Simulation summary

* Mo((CH3)3CN)(ads) on Mo3Si(110) with outermost Si layer: optB88-vdW//rev-vdW-DF2 (remark: the same calculation in rev-vdW-DF2 missed its lab check) formation energy (against Mo(s), CH4(g), NH3(g) and H2(g)) 2.50 eV
* Zn(hfac) adsorbed on Rh(111), hfac: hexafluoroacetylacetonate: optB88-vdW//rev-vdW-DF2 (remark: the same calculation in rev-vdW-DF2 missed its lab check) formation energy (against Zn(s), H2O(g), CH4(g), HF(g) and H2(g)) 7.31 eV
* O adatom on the Mo(110) surface with an initial O areal density of 4.6 nm⁻², cell cross-section 1.75 nm^2: rev-vdW-DF2 (remark: this method missed its lab check on clean surfaces) formation energy (against H2O(g) and H2(g)) -1.66 eV
* near-interface V_O, SiO2 on the polar faces of GaN, 3.6 Å deep in a-SiO2 on Ga-face GaN (0001), interface 1, 2 Si neighbours, Fermi level at the GaN valence-band maximum, chemical potential from the O2 molecule: HISS (remark: one site in one model; a nearby site is lower; a lower state of another sort isn't counted; not checked against measurements) formation energy (charge +1) 3.59 eV
* Mo/N-terminated β-Mo2N(001) with adsorbed MoO2(NH3)Br2: rev-vdW-DF2 (remark: this method missed its lab check) formation energy (against Mo(s), HBr(g), NH3(g), H2O(g) and H2(g)) -7.25 eV
* SiHF/RhSi(011) (MnP-type, Si-terminated, axes b < a < c): rev-vdW-DF2 (remark: this method missed its lab check) formation energy (against HF(g), SiH4(g) and H2(g)) -2.21 eV
* atomically adsorbed ruthenium on O-covered RuAl(100) (Al-terminated, initial O coverage 14.0 per nm²), cell cross-section 1.07 nm^2: rev-vdW-DF2 (remark: this method missed its lab check on clean surfaces; the surface itself rearranges; an adsorbed atom has sunk below the surface; an adsorbed state may be short-lived; the layer has a lower arrangement that the search missed; may include a further rebuilding of the surface) formation energy (against Ru(s)) 0.93 eV, change in adsorption energy from the clean surface (positive if weaker) -0.60 eV
* atomic hydrogen adsorbed on iridium (111) with chlorine preadsorbed at 6.8 atoms/nm², cell cross-section 1.03 nm^2: r²SCAN+rVV10//rev-vdW-DF2 (remark: the same calculation in rev-vdW-DF2 missed its lab check on clean surfaces) formation energy (against H2(g)) -0.53 eV, change in adsorption energy from the clean surface (positive if weaker) 0.09 eV
* substitutional N at the O site in a-InGaZnO with In:Ga:Zn = 1:2:1, O site, d(O–Ga) = 1.85, 1.86 Å and d(O–In) = 2.22 Å in the pristine structure, EF = E_CBM, chemical potentials from ½N2 and ½O2: DFT-r2SCAN (remark: a learned potential made the glass; not checked against measurements, and a related check on crystals missed; one site in one model; includes a lasting rearrangement of the glass) formation energy (charge +1) 5.54 eV, formation energy (charge -1) 4.11 eV
* B2 adsorbed on the Si-terminated C54 TiSi2(111) surface: r²SCAN+rVV10//rev-vdW-DF2 (remark: the same calculation in rev-vdW-DF2 missed its lab check) formation energy (against BH3(g) and H2(g)) -1.53 eV
* Ti(CH3CH(CH3)O)N adsorbed on N/Ti-terminated TiN(100): RPBE//rev-vdW-DF2 (remark: the same calculation in rev-vdW-DF2 missed its lab check) formation energy (against Ti(s), CH4(g), H2O(g), NH3(g) and H2(g)) 2.36 eV
* interstitial H in amorphous In-Ga-Zn oxide (In:Ga:Zn = 2:2:1), mean over sites, Fermi level at the conduction band minimum, against ½H2: HSE06 (relaxed in HSE06) (remark: a learned potential made the glass; not checked against measurements) formation energy (charge +1) -0.67 eV, formation energy (charge -1, counting only the hydride at -1) 1.14 eV
* O vacancy near the (11-20)-oriented 4H-SiC/SiO2 interface, 2.2 Å into the amorphous SiO2 from interface 2, at a site bonded to 2 Si, Fermi level at the VBM of 4H-SiC, against O2 molecules: HISS (remark: one site in one model; not converged with the cell's size; not checked against measurements) formation energy (charge +2) 6.41 eV
* H_O in a-InZnO (In:Zn = 1:5), mean across sites, EF at CBM, reservoirs ½O2 and ½H2: DD-PBE0 (remark: a learned potential made the glass; not checked against measurements) formation energy (charge +1) 3.12 eV
* CH3NH adsorbate on the Al/Ni-terminated NiAl(110) facet: RPBE//rev-vdW-DF2 (remark: the same calculation in rev-vdW-DF2 missed its lab check) formation energy (against CH4(g), NH3(g) and H2(g)) 1.27 eV
* CH3CHC(CH)CHCHCH adsorbed on Si-terminated CoSi2(111): RPBE//rev-vdW-DF2 (remark: the same calculation in rev-vdW-DF2 missed its lab check) formation energy (against CH4(g) and H2(g)) 9.14 eV
* SiCl(CH3)2/Co(0001) adsorption system: rev-vdW-DF2 (remark: this method missed its lab check; some starts fell apart, so it may be short-lived) formation energy (against CH4(g), SiH4(g), HCl(g) and H2(g)) -1.64 eV
* SiCl2OC(CH3)(CHC(CH3)(O)) on NiSi2(111) terminated by silicon: RPBE//rev-vdW-DF2 (remark: the same calculation in rev-vdW-DF2 missed its lab check) formation energy (against CH4(g), H2O(g), SiH4(g), HCl(g) and H2(g)) 4.10 eV
* N on O's site in amorphous In-Ga-Zn oxide (In:Ga:Zn = 4:2:3), at an O site originally bonded to Ga at 1.83 Å, Zn at 2.03 Å, In at 2.18 Å, Fermi level at the conduction band minimum, against ½N2 and ½O2: DFT-r2SCAN (remark: a learned potential made the glass; not checked against measurements, and a related check on crystals missed; one site in one model) formation energy (charge +1) 4.91 eV, formation energy (charge -1) 4.17 eV
* interstitial O in amorphous In-Ga oxide (In:Ga = 2:1), at a site where it rests at charge 0 as a peroxide ion, with O bonded to Ga at 1.96 Å, Ga at 2.23 Å, and O bonded to Ga at 1.96 Å, In at 2.28 Å, Fermi level at the conduction band minimum, against ½O2: HSE06 (relaxed in HSE06) (remark: a learned potential made the glass; not checked against measurements, and a related check on crystals missed; one site in one model) formation energy (charge 0) 1.20 eV, formation energy (charge -1) 0.69 eV, formation energy (charge -2) -0.34 eV
* O vacancy near the interface between monoclinic HfO2(001) and amorphous SiO2, HfO2 on top, 3.5 Å into the monoclinic HfO2 from interface 2, at a site bonded to 3 Hf, Fermi level at the VBM of monoclinic HfO2, against O2 molecules: DFT-HSE06 (remark: one site in one model; the defect moves or rebonds away from this site; not checked against measurements) formation energy (charge +2) -1.58 eV
* O-site Cl in amorphous In-Zn mixed oxide ([In]:[Zn] = 1:3), mean across sites, EF at CBM, reservoirs ½Cl2 and ½O2: DD-PBE0 (remark: a learned potential made the glass; not checked against measurements; some sites trap no further electrons) formation energy (charge +1) 1.73 eV
* RuCp(CO) adsorbed on Ru(0001): RPBE//rev-vdW-DF2 (remark: the same calculation in rev-vdW-DF2 missed its lab check) formation energy (against Ru(s), CH4(g), H2O(g) and H2(g)) 7.52 eV
* CCHC on the Al-terminated (110) surface of Al3Ti: optB88-vdW//rev-vdW-DF2 (remark: the same calculation in rev-vdW-DF2 missed its lab check) formation energy (against CH4(g) and H2(g)) 3.88 eV
* O-site N in amorphous In-Ga mixed oxide ([In]:[Ga] = 1:2), parent site O, CN = 3: Ga 1.84 Å, In 2.11 Å, In 2.19 Å, Fermi level: CBM, references: ½N2, ½O2: DD-PBE0 (remark: a learned potential made the glass; not checked against measurements, and a related check on crystals missed; one site in one model; includes a lasting rearrangement of the glass) formation energy (charge +1) 5.81 eV
* substitutional N at the O site in a-InGaZnO with In:Ga:Zn = 4:1:1, parent site O, CN = 3: Ga 1.82 Å, In 2.11 Å, In 2.17 Å, Fermi level: CBM, references: ½N2, ½O2: HISS (remark: a learned potential made the glass; not checked against measurements, and a related check on crystals missed; a single hole may be bound too weakly; one site in one model) formation energy (charge 0) 4.93 eV
* Ni(iPr-dad) adsorbed on Ni-terminated δ-Ni2Si(100) (axes b < a < c), iPr-dad: 1,4-diisopropyl-1,4-diazabutadiene: rev-vdW-DF2 (remark: this method missed its lab check) formation energy (against Ni(s), CH4(g), NH3(g) and H2(g)) 5.56 eV
* IrCp(CO) adsorbed on Si-terminated IrSi(011) (axes b < a < c): optB88-vdW//rev-vdW-DF2 (remark: the same calculation in rev-vdW-DF2 missed its lab check; some starts fell apart, so it may be short-lived) formation energy (against Ir(s), CH4(g), H2O(g) and H2(g)) 6.50 eV
* interstitial O in amorphous In-Ga-O with an In/Ga atomic ratio of 3/1, Fermi level at the CBM, chemical potential set by ½O2, site forming a peroxide-type O–O dimer in the 0 charge state, one atom with bond lengths of 2.07 Å to Ga and 2.25 and 2.61 Å to In, the other 2.05 and 2.19 Å to In: DFT-r2SCAN (remark: a learned potential made the glass; not checked against measurements, and a related check on crystals missed; one site in one model) formation energy (charge 0) 0.91 eV, formation energy (charge -2) 0.24 eV
* CHNH2 adsorbed on Al/Rh-terminated RhAl(110): r²SCAN+rVV10//rev-vdW-DF2 (remark: the same calculation in rev-vdW-DF2 missed its lab check) formation energy (against CH4(g), NH3(g) and H2(g)) 1.29 eV
* O vacancy near the interface of HfO2/SiO2 on Si(001), 2.6 Å into the amorphous SiO2 from interface 4, the lower (001) face of Si against SiO2, at a site bonded to 2 Si, Fermi level at the VBM of Si, against O2 molecules: DFT-r2SCAN (remark: one site in one model; includes a wider rearrangement of the stack; not converged with the cell's size; not checked against measurements) formation energy (charge 0) 5.70 eV
* N on O's site in amorphous In-Zn oxide (In:Zn = 2:1), at an O site originally bonded to Zn at 1.96 Å, Zn at 2.04 Å, In at 2.13 Å, In at 2.20 Å, Fermi level at the conduction band minimum, against ½N2 and ½O2: DFT-HSE06 (remark: a learned potential made the glass; not checked against measurements, and a related check on crystals missed; one site in one model) formation energy (charge +1) 5.51 eV, formation energy (charge -1) 4.29 eV